DFT results

## Rb2Cd2O3 [P21/c, #14]
r2SCAN meta-GGA results
hole effective mass at 8 degrees from the direction perpendicular to the bc plane: 0.69 m0
hole mass along the b-axis: 2.2 m0
hole effective mass at 8° from the c axis: 6.2 m0

## ErWB4 [Pbam, #55]
r2SCAN meta-GGA results
mean Bader basin volume V_Bader of Er: 13.1 Å3
mean Bader basin volume V_Bader of W: 13.6 Å3
mean Bader basin volume V_Bader of B: 8.9 Å3

## Cs2TiF6 [Fm-3m]
r2SCAN shifted to the HSE06 gap results
absorption threshold for vertical transitions at α = 10 μm⁻¹: 7.61 eV
direct absorption coefficient at 589 nm: 0.00 per μm
photovoltaic efficiency limit of a 0.5 μm film from direct optical transitions: 0.0 %

## Ca2PdIn [R3m, #160]
r2SCAN+rVV10 results
imaginary part of the interband dielectric function at 3 eV: 6.8
imaginary part of the interband dielectric function at 5 eV: 4.3

## PtTiS4 [P2/m, #10]
r2SCAN+rVV10 results
closest Pt–S contact distance: 2.39 Å
closest Ti–S contact distance: 2.43 Å

## Ba2SnTe2F2 [P-4m2, #115]
r2SCAN+rVV10 shifted to the HSE06 gap results
computed absorption onset relative to the band gap: 0.41 eV
absorption threshold for vertical transitions at α = 10 μm⁻¹: 2.01 eV
direct absorption coefficient at 589 nm: 16 per μm
photovoltaic efficiency limit of a 0.5 μm film from direct optical transitions: 19.4 %

## CsZnRhF6 [Imma]
r2SCAN meta-GGA results
splitting of the top two valence bands: 0.00 eV

## ScZrFeSi2 [C2/m, #12]
r2SCAN meta-GGA results
remark: metallic, and in good metals electrons carry most of the heat
B/G: 1.43
longitudinal wave velocity: 6.97 km/s
speed of sound (transverse waves): 4.20 km/s
mean sound speed: 4.64 km/s
Debye characteristic temperature: 545 K
κ_min: 1.3 W/(m·K)

## BaLa8Co4 [I4/m, #87]
r2SCAN meta-GGA results
EFG tensor eigenvalue Vzz for Ba: 1.75 ×10²¹ V/m²
ηQ(Ba): 0.00
magnitude of the Ba quadrupole coupling constant: 9.98 MHz
highest Ba NQR frequency: 4.99 MHz
EFG tensor eigenvalue Vzz for Co: 3.25 ×10²¹ V/m²
ηQ(Co): 0.09

## Cu3Au [P63/mmc, #194]
r2SCAN meta-GGA results
interband ε2 averaged over 800–2500 nm: 17

## Na2LiMnAs2 [Ibam, #72]
r2SCAN meta-GGA results
atomic volume: 21 Å³ per atom

## SrRhGe [P213]
r2SCAN meta-GGA results
ΔHf: -0.7 eV per atom

## K2Zn(NH2)4 [P-1, #2]
r2SCAN meta-GGA results
effective mass of holes at 11° to the ac-plane normal: 0.81 m0
hole effective mass mh* at 17° to the [10−1] axis: 4.9 m0
hole effective mass mh* at 13° to the [101] axis: 15 m0

## Ba6ZnAl [I4/mmm, #139]
r2SCAN meta-GGA results
avg. Bader charge (Ba): 0.51 e
avg. Bader charge (Zn): -1.31 e
avg. Bader charge (Al): -1.74 e

## Dy5Ir4Si10 [P4/mbm, #127], Mössbauer hyperfine parameters of 193Ir
r2SCAN meta-GGA results
isomer shift at Ir nuclei with respect to a metallic Ir absorber: 0.52 mm/s

## MgPt2P [Pnma, #62]
r2SCAN meta-GGA results
reflectivity at 450 nm: 43 %
reflectivity at 550 nm: 40 %
reflectivity at 633 nm: 43 %
reflectivity at 650 nm: 44 %